GGA-PBEsol predicts that Heusler SnCo2Zr has a density of states within about 0.2 eV of the Fermi energy of 0.327 states/eV per atom, a mean carrier speed at the Fermi energy of 3.410 10⁵ m/s and a largest atomic spin magnetic moment of 1.045 Bohr magnetons.

GGA-PBE gives Cd substituting for Al in rhombohedral LaAlO3 (R-3c) (1 in 8) a calculated maximum bandgap in the neighbourhood of the Fermi energy of 4.122 eV and a calculated E_LUMO − E_HOMO of 0.000 eV. Experimentally, undoped LaAlO3 (perovskite, R-3c) has a band gap of 5.6 eV.

GGA-PBE predicts that Cd2ZnMgF8 (Immm, no. 71) (remark: doubtful: it includes the strain energy of another functional's geometry) has a formation enthalpy of -2.48 eV atom⁻¹.

GGA-PBE gives a Sn3SSe2(10-10) slab (P-3m1, no. 164) (7.2 Å film) (remark: doubtful: it includes the strain energy of another functional's geometry) a surface energy of 0.17 J m⁻².